{"formula": "Zr3MoRu2Si3", "sg": "Amm2", "xc": "DFT-PBEsol", "bulk modulus B [GPa]": 201}
{"formula": "SrCa₃N₄H₂", "sg": "P1, No. 1", "xc": "DFT-PBEsol", "DOS within ~0.4 eV of E_F [states/eV per atom]": 0.357, "Hill shear modulus [GPa]": 27.69, "VRH Young's modulus [GPa]": 70.40, "highest zone-center phonon frequency of the computed cell [cm^-1]": 1300, "ΔH_mix relative to Sr₂N₂H (C2/c) and Ca₂N₂H (C2/c) [meV/atom]": 5.034, "Poisson's ratio (Voigt–Reuss–Hill average)": 0.271}